Simulation summary

With v2-sregTM, we obtain for tetragonal Zn2AlPN4 (I-4) a theoretical band gap of 3.09 eV.
Calculations on monoclinic Hg8SeS3Te4 (C2) with PBEsol yield a theoretical band gap of 0.00 eV.
Calculations on tetragonal Sc-Nb-Mn-Fe compound ScNbMnFe (P4_2/mmc) with PET-OMat-S (machine-learned potential) yield a bulk modulus of 155 GPa.
Calculations on trigonal Ta3NbW2C3 (tantalum niobium tungsten carbide) (P3m1) (P3m1 order with 12% unlike pairs) with HSE06 (remark: doubtful: it includes the strain energy of another functional's geometry) yield an energy of formation of -0.52 eV/atom.